Computed values

We ran DFT-PBEsol on NaRhBr6 (R-3) and found that its atomic volume is 26.4 A^3/atom. When Ta4FeCo (I422) is calculated with DFT-PBEsol, the atomic volume is 15.1 A^3/atom.